[r2SCAN meta-GGA] triclinic Ba4BO7 in P1, dopants close together: minimum B–B separation = 1.471 angstrom
[r2SCAN meta-GGA] triclinic Sc13Cu11B2O26 in P1, dopants far apart: minimum B–B separation = 5.512 angstrom